Crystal	Space group	System	Theory	Result
Co2NiAl3	C2/m	(001) biaxial strain, ε = -4.5%	r²SCAN	lowest optical phonon at the zone centre (negative if imaginary) 196.2 cm⁻¹
KTlS	P3m1	-	PBEsol+D3(BJ)	lowest optical phonon at the zone centre (negative if imaginary) 98.84 cm⁻¹
Y3PdAg2	P4/mmm	-	PET-OMat-S (machine-learned potential)	lowest optical phonon at the zone centre (negative if imaginary) 56.12 cm⁻¹
TaPdGe2	P4/nmm	-	PET-OMat-S (machine-learned potential)	lowest optical phonon at the zone centre (negative if imaginary) 61.04 cm⁻¹
TiSiC2	P-4m2	-	GGA-PBEsol	lowest optical phonon at the zone centre (negative if imaginary) 255.5 cm⁻¹; mean lattice thermal conductivity at 300 K 80.45 W/(m K); lattice thermal conductivity across the c axis at 300 K 96.34 W/(m K); lattice thermal conductivity along the c axis at 300 K 48.65 W/(m K); mean lattice thermal conductivity at 300 K with a single isotope of each element 87.20 W/(m K)
MgYZn2Ga	I-4m2	on the lattice of MgYZn2Pb	MACE-MPA-0 (machine-learned potential)	lowest optical phonon at the zone centre (negative if imaginary) 63.90 cm⁻¹
Hf3TaP	Pm-3m	-	r²SCAN	lowest optical phonon at the zone centre (negative if imaginary) 13.75 cm⁻¹
Sr2Au	Pnnm	-	PET-MAD-S 1.6 (machine-learned potential)	lowest optical phonon at the zone centre (negative if imaginary) 30.21 cm⁻¹
Ga2TeS4	C2/m	-	rVV10	lowest optical phonon at the zone centre (negative if imaginary) 45.68 cm⁻¹
Rb2CaCd2O4	C2/m	-	GGA-PBEsol	lowest optical phonon at the zone centre (negative if imaginary) 67.74 cm⁻¹; mean electronic relative permittivity 3.972; long-wavelength refractive index (mean over directions) 1.993
V2AlO	P6_3/mmc	-	GGA-PBEsol	lowest optical phonon at the zone centre (negative if imaginary) 101.7 cm⁻¹; resistivity from phonons at 300 K (in the basal plane) 33.86 μΩ cm; resistivity from phonons at 300 K (along c) 306.3 μΩ cm; electron-phonon coupling constant λ 0.338; electrons' mean free path at 300 K 3.342 nm
Mg3NBi	Pm-3m	-	GGA-PBEsol	lowest optical phonon at the zone centre (negative if imaginary) 139.5 cm⁻¹; birefringence (extraordinary less ordinary index) 0.000